Calculations on ordered Cd0.5Zn0.5O [P3m1, trigonal] ((10-10) biaxial strain, ε = +0.75%) with PBEsol+U yield a strain energy per atom of 0.712 meV atom⁻¹ and an average in-plane normal stress (+ tensile, − compressive) of 1.094 GPa.
With DFT (LDA), we obtain for ordered Ge0.25Si0.75O2 [C2/m, monoclinic] a theoretical direct band gap of 4.123 eV.
With HSE06@PBE, we obtain for AlBN2 [P3m1, trigonal] a theoretical direct band gap of 6.510 eV.
Calculations on Sn2ZrTiO6 [Amm2, orthorhombic] ((001) biaxial strain, ε = +1.5%) with SevenNet-0 (machine-learned potential) yield a volume per atom of 14.6 Å3/atom.
Calculations on Ta6GaPb [Pm-3, cubic] with SCAN yield an electronic density of states near the Fermi level (within about 0.2 eV) of 1.285 states/eV per atom.
With r²SCAN+D3(BJ), we obtain for BaAlSi [P-6m2, hexagonal] ((0001) biaxial strain, ε = -1.5%) an electronic density of states near the Fermi level (within about 0.2 eV) of 0.460 states/eV per atom, a mean Fermi velocity ⟨vF⟩ of 4.966 10⁵ m/s, a strain energy per atom of 5.879 meV atom⁻¹ and an average in-plane normal stress (+ tensile, − compressive) of -2.368 GPa.
Calculations on LiSr3IrO6 [R-3c, rhombohedral] with CHGNet 0.3.0 (machine-learned potential) yield a volume per atom of 14.0 Å3/atom.
With LDA (VWN), we obtain for GeSi3C3Sn [P3m1, trigonal] (4.5 GPa) an electronic density of states near the Fermi level (within about 0.2 eV) of 0.232 states/eV per atom.
With PET-OMat-S (machine-learned potential), we obtain for ordered Ta0.5Nb0.5N [Pm, monoclinic] (+2% strain along the [100] axis, no transverse cell relaxation) a strain energy per atom of 6.985 meV atom⁻¹ and a uniaxial stress σ (positive in tension) of 9.327 GPa.
Calculations on PbZrO3 [Cmcm] (+0.8% uniaxial strain along [100]) with DFT-r2SCAN yield a strain energy per atom of 0.585 meV atom⁻¹ and a uniaxial stress σ (positive in tension) of 1.869 GPa.
Calculations on ordered Hg0.25Zn0.75S [P3m1, trigonal] ((0001) biaxial strain, ε = -0.75%) with PET-OMat-S (machine-learned potential) yield a volume per atom of 21.5 Å3/atom.
With DFT-PBE, we obtain for HfZr4CN4 [R3m, rhombohedral] ((0001) biaxial strain, ε = +3%) a theoretical band gap of 0.00 eV.
Calculations on rock-salt TaC [Fm-3m] with WC yield an electronic density of states near the Fermi level (within about 0.2 eV) of 0.324 states/eV per atom and a mean Fermi velocity ⟨vF⟩ of 9.400 10⁵ m/s.
With DFT-PBEsol, we obtain for Sb4Bi3Br3 [C2/m, monoclinic] an electronic density of states near the Fermi level (within about 0.2 eV) of 0.549 states/eV per atom.
Calculations on ordered Ge0.5Si0.5O2 [Cc, monoclinic] with mBJ yield an average electron effective mass of 0.67 m_0.
With PET-OMAD-S (machine-learned potential), we obtain for Hf5Zr2N7 [C2/m] (at 9 GPa) a volume per atom of 11.1 Å3/atom.